We ran r2SCAN on a (110) slab of Mg-Sc-Zr compound MgScZr2 [#99] (slab thickness = 4.5 Å) and found that its surface formation energy is 1.3 J/m^2.
When a (010) slab of Ag2Cr2SiS6 [#12] (slab thickness = 5.1 Å) is calculated with WC (remark: not the ground state; doubtful: it includes the strain energy of another functional's geometry), the surface formation energy is 0.8 J/m^2.
We ran r2SCAN+D3(BJ)-ATM on the (100) surface of VRh2Ga [I4/mmm] (7.8 Å film) and found that its surface formation energy is 2.5 J/m^2.
We ran HSE06 on the (010) surface of CsAu2P [Cmcm] (14.4 Å film) and found that its surface formation energy is 0.2 J/m^2.
We ran WC on a (110) slab of palladium nickel antimonide (PdNiSb) [#216] (slab thickness = 6.2 Å) (remark: doubtful: it includes the strain energy of another functional's geometry) and found that its surface formation energy is 1.3 J/m^2.
When a (110) slab of Gd2Ge2O7 [#12] (slab thickness = 11.1 Å) is calculated with HSEsol (remark: doubtful: it includes the strain energy of another functional's geometry), the surface formation energy is 1.0 J/m^2.
We ran r2SCAN on a (101) slab of tetragonal TlS [#140] (slab thickness = 7.7 Å) and found that its surface formation energy is 0.4 J/m^2.
We ran r2SCAN+rVV10 on the (10-10) surface of La3CrAl3Ge2 [P-62m] (6.2 Å film) (remark: doubtful: it includes the strain energy of another functional's geometry) and found that its surface formation energy is 1.3 J/m^2.
We ran PBEsol on a (010) slab of lanthanum scandium carbide (LaScC) [#59] (slab thickness = 4.6 Å) and found that its surface formation energy is 1.0 J/m^2.
We ran r2SCAN+D3(BJ) on a (11-20) slab of Cd2ZnS2Te [#156] (slab thickness = 4.1 Å) and found that its surface formation energy is 0.3 J/m^2.
When a (10-10) slab of Pd-Cu compound Pd3Cu [#194] (slab thickness = 9.3 Å) is calculated with HSE06 (remark: doubtful: it includes the strain energy of another functional's geometry), the surface formation energy is 1.4 J/m^2.
We ran PBEsol on the (010) surface of InGaB2As4 [P1] (3.7 Å film) and found that its surface formation energy is 0.5 J/m^2.
When a (101) slab of copper zinc iodide (Cu2ZnI4) [#121] (slab thickness = 5.3 Å) is calculated with HSE06, the surface formation energy is 0.1 J/m^2.
When a (001) slab of Rh-Zn compound Rh2Zn [#139] (slab thickness = 16.4 Å) is calculated with r2SCAN+rVV10 (remark: doubtful: it includes the strain energy of another functional's geometry), the surface formation energy is 3.1 J/m^2.
We ran optB88-vdW on a (10-10) slab of Ca-Mg compound CaMg3 [#194] (slab thickness = 11.7 Å) (remark: doubtful: it includes the strain energy of another functional's geometry) and found that its surface formation energy is 0.7 J/m^2.
When a (010) slab of Ti-Ta-W compound TiTaW2 [#44] (slab thickness = 6.8 Å) is calculated with HSE06 (remark: doubtful: it includes the strain energy of another functional's geometry), the surface formation energy is 3.0 J/m^2.
When a (10-10) slab of W-Ru compound WRu5 [#189] (slab thickness = 8.2 Å) is calculated with MACE-MPA-0 (machine-learned potential), the surface formation energy is 3.0 J/m^2.
We ran PBEsol on the (110) surface of MgAg2Cu [Fm-3m] (8.9 Å film) and found that its surface formation energy is 1.1 J/m^2.
We ran PBEsol on a (100) slab of Ta-Rh-Ni-Zn compound TaRhNiZn [#119] (slab thickness = 3.9 Å) and found that its surface formation energy is 2.4 J/m^2.
When a (11-20) slab of In5N2As2Sb [#160] (slab thickness = 4.0 Å) is calculated with PBEsol, the surface formation energy is 0.3 J/m^2.
We ran PBEsol+D3(BJ) on the (010) surface of CsI2Br [Pnma] (13.1 Å film) (remark: doubtful: it includes the strain energy of another functional's geometry) and found that its surface formation energy is 0.2 J/m^2.
We ran PBEsol on a (10-10) slab of Ni-Ag-Cu compound NiAgCu4 [#164] (slab thickness = 6.7 Å) and found that its surface formation energy is 1.6 J/m^2.
We ran r2SCAN on a (10-10) slab of Ca-Pd-Sn compound CaPd2Sn [#194] (slab thickness = 3.9 Å) and found that its surface formation energy is 1.2 J/m^2.
We ran HSEsol on the (10-10) surface of YNi2Ge [P63/mmc] (10.5 Å film) (remark: doubtful: it includes the strain energy of another functional's geometry) and found that its surface formation energy is 2.1 J/m^2.
We ran r2SCAN on a (110) slab of Fe2GeSi [#123] (slab thickness = 9.9 Å) and found that its surface formation energy is 1.4 J/m^2.
When a (100) slab of magnesium silver gallium selenide (Mg2AgGaSe4) [#121] (slab thickness = 14.9 Å) is calculated with PET-OMat-S (machine-learned potential), the surface formation energy is 0.6 J/m^2.
When a (0001) slab of titanium bismuth nitride (Ti6Bi2N) [#164] (slab thickness = 9.6 Å) is calculated with PBEsol, the surface formation energy is 1.6 J/m^2.
We ran HSE06 on a (11-20) slab of barium nickel oxide (BaNiO3) [#186] (slab thickness = 11.2 Å) (remark: doubtful: it includes the strain energy of another functional's geometry) and found that its surface formation energy is 0.9 J/m^2.
We ran HSE06 on a (100) slab of La-Co-Ga compound LaCo2Ga5 [#71] (slab thickness = 7.9 Å) (remark: doubtful: it includes the strain energy of another functional's geometry) and found that its surface formation energy is 1.4 J/m^2.
We ran HSE06 on the (11-20) surface of CaRuO3 [R-3c] (11.0 Å film) (remark: doubtful: it includes the strain energy of another functional's geometry) and found that its surface formation energy is 1.1 J/m^2.
We ran LDA on a (100) slab of Nb-Pd compound Nb2Pd [#140] (slab thickness = 6.3 Å) (remark: doubtful: it includes the strain energy of another functional's geometry) and found that its surface formation energy is 2.2 J/m^2.
When a (110) slab of lanthanum gallium oxide (La3GaO) [#123] (slab thickness = 8.0 Å) is calculated with MACE-MPA-0 (machine-learned potential), the surface formation energy is 0.7 J/m^2.